Simulation summary

intermetallic TiCu₄In in F4̄3m | DFT (r2SCAN) | shear modulus: 58.0 GPa | Young's modulus (Y): 152 GPa | ν: 0.31 | mass per unit volume: 8.34 g/cm3 | bulk modulus (K): 136 GPa | Ranganathan–Ostoja-Starzewski anisotropy index: 0.23
intermetallic HfNb₂Au in P4mm | DFT (r2SCAN) | shear modulus: 48.1 GPa | Young's modulus (Y): 131 GPa | ν: 0.36 | mass per unit volume: 12.5 g/cm3 | bulk modulus (K): 161 GPa | Ranganathan–Ostoja-Starzewski anisotropy index: 0.08